Formula, Symmetry, System, Functional, Remark, Result
Ge4Se3S, P-1, "Ru on Ge's site, an ordered alloy, on the 2i site with 1 S + 2 Se neighbours at a mean 2.53 Å", DD-RSH-CAM, -, max. stable charge state q 0.00 e
ferroelectric LiNbO3, No. 161, Br atom occupying an O lattice site, r²SCAN with HSE06 band edges, a further charge may be stable; this method missed its lab check, max. stable charge state q 7 e; q_min (lowest stable charge state) 0.00 e
zircon (ZrSiO4), -, Se atom occupying an O lattice site, r²SCAN with HSE06 band edges, a further charge may be stable, max. stable charge state q 6 e; q_min (lowest stable charge state) 0.00 e
tetragonal MgZnSe2, No. 115, "P atom occupying a Mg lattice site, ordered phase of the alloy", DD-RSH-CAM, -, max. stable charge state q 3 e; q_min (lowest stable charge state) -1 e
B3 AlSb, -, K atom occupying an Al lattice site, DD-RSH-CAM, a further charge may be stable, max. stable charge state q 0.00 e; q_min (lowest stable charge state) -2 e
triclinic Ge4SeS3, No. 2, "O at an interstitial site, ordered phase of the alloy", r²SCAN+rVV10 with HSE06 band edges, a further charge may be stable; a lower state may be missing, max. stable charge state q 0.00 e; q_min (lowest stable charge state) -2 e
zircon-type HfSiO4, -, Au atom occupying a Si lattice site, DD-RSH-CAM, a further charge may be stable, max. stable charge state q 1 e; q_min (lowest stable charge state) -3 e
monoclinic BiSbTe3, No. 10, "Mg atom occupying a Bi lattice site, ordered phase of the alloy", HSE06, this method missed its lab check, max. stable charge state q 0.00 e; q_min (lowest stable charge state) -1 e
monoclinic ScAl7N8, No. 8, "Ar at an interstitial site, ordered phase of the alloy", r²SCAN with HSE06 band edges, the carriers may be the host's own; a lower state may be missing; the guest may have taken a host atom's site; a further charge may be stable, max. stable charge state q 3 e
cubic Ga7AlAs8, No. 216, "C atom occupying an As lattice site, ordered alloy, 16e, local environment 1Al+3Ga, average bond 2.45 Å", HSE06, not checked against measurements, max. stable charge state q 0.00 e; q_min (lowest stable charge state) -1 e
cubic MgZn3Se4, No. 215, "Pd at an interstitial site, ordered phase of the alloy", r²SCAN with HSE06 band edges, a lower state may be missing; a charge may not be stable, max. stable charge state q 2 e
GaAlSb2, P-4m2, "Pt on Al's site, an ordered alloy", r²SCAN+rVV10 with HSE06 band edges, a further charge may be stable, max. stable charge state q 0.00 e